At the MACE-MPA-0 (machine-learned potential) level, NbLi2AsO6 (space group R3) shows a shear modulus (Hill average) of 30.61 GPa, a Young's modulus (Hill average) of 80.75 GPa, an elastic constant C11 of 196.4 GPa, an elastic constant C12 of 90.78 GPa, an elastic constant C13 of 16.25 GPa and an elastic constant C33 of 99.69 GPa.